Computed values

[r²SCAN] Sc2C3N6 (R-3c, rhombohedral), titanium atom occupying a scandium lattice site, 1 in 8 (remark: doubtful: the run may have ended in a false, metastable or unconverged electronic or spin state): average distance from the impurity site to the 6 nearest atoms = 2.140 Å